Simulation summary

Within HSE06, Re substituting for Cd in ilmenite CdSnO3 (space group R-3) (1 in 8) (remark: doubtful: the moment doesn't fit the electron count, so bands are partly filled on this k-mesh) is found to have a computed widest band gap in the vicinity of the Fermi level of 1.486 eV, a computed highest occupied to lowest unoccupied eigenvalue gap of 0.000 eV, a total magnetic moment per cell of 2.75 Bohr magnetons and a highest spin magnetic moment among all atomic sites of 2.470 Bohr magnetons. When undoped CdSnO3 (ilmenite, R-3) is measured, the band gap is 3.07 eV. Within HSE06, La₂Hf₃O₉ (space group I23, no. 197) is found to have a computed widest band gap in the vicinity of the Fermi level of 4.423 eV and a computed highest occupied to lowest unoccupied eigenvalue gap of 4.423 eV. A neutral zinc monovacancy (V(Zn)) in α-K₂ZnBr₄ (28-atom cell) was studied in HSE06, where its computed widest band gap in the vicinity of the Fermi level equals 2.429 eV and its computed highest occupied to lowest unoccupied eigenvalue gap equals 2.241 eV. Within HSE06, a neutral manganese monovacancy (V(Mn)) in Mn₂FeC₆N₆ (space group P3̄1m, no. 162) (30-atom cell) (remark: doubtful) is found to have a computed widest band gap in the vicinity of the Fermi level of 2.074 eV.